Calculated properties

P42/mnm FeF2(101) on C2/c CaAl4O7(100) by r²SCAN+rVV10 => work of separation W_sep 1.31 J/m2, d_min (film–substrate) 1.81 Å, interfacial dipole 1.36 eV
hexagonal MoTe₂(0001) deposited on LiTa₃O₈(11-1) by r²SCAN+rVV10 with HSE06 band edges => valence band offset of MoTe₂ with respect to LiTa₃O₈ 3.51 eV, conduction band offset of MoTe₂ with respect to LiTa₃O₈ -0.182 eV
WB₂(0001)/Sc₂C(0001) interface by r²SCAN+rVV10 => work of separation W_sep 4.30 J/m2, d_min (film–substrate) 2.36 Å, contact potential difference Φ(WB₂) − Φ(Sc₂C) 2.26 eV
cubic LaAlO₃(110) deposited on CdZnTe₂(100) [zincblende (110)], fit 3 by r²SCAN+rVV10 with HSE06 band edges => valence band offset of LaAlO₃ with respect to CdZnTe₂ -2.41 eV, conduction band offset of LaAlO₃ with respect to CdZnTe₂ 0.928 eV
KNbO₃(100)/Si(110) interface, fit 3 by r²SCAN+rVV10 => work of separation W_sep 1.16 J/m2, d_min (film–substrate) 1.66 Å, interfacial dipole -2.90 eV
Zr₅Si₃/GaP(110) metal-semiconductor junction by r²SCAN => interface energy 0.0704 J/m2
SrO₂(001) deposited on hexagonal CdS(11-20) by r²SCAN+rVV10 with HSE06 band edges => valence band offset of SrO₂ with respect to CdS 0.0992 eV, conduction band offset of SrO₂ with respect to CdS 2.61 eV
ScAlN₂(010) [wurtzite (10-10)]/cubic GaN(100) interface by r²SCAN+rVV10 => work of separation W_sep 3.28 J/m2, d_min (film–substrate) 1.77 Å, interfacial dipole -0.585 eV
Sn/Si(111) metal-semiconductor junction by r²SCAN => interface energy 0.486 J/m2
K₂SnCl₆(100)/SrPo(100) interface by r²SCAN+rVV10 => work of separation W_sep 0.238 J/m2, d_min (film–substrate) 3.08 Å, interfacial dipole -1.92 eV
Ta(111)/BaNiF₆(11-20) interface by r²SCAN+rVV10 => d_min (film–substrate) 1.94 Å, interfacial dipole -3.09 eV
VIr₃(100)/Cu(100) interface by r²SCAN+rVV10 => work of separation W_sep 4.19 J/m2, d_min (film–substrate) 2.39 Å, contact potential difference Φ(VIr₃) − Φ(Cu) 0.727 eV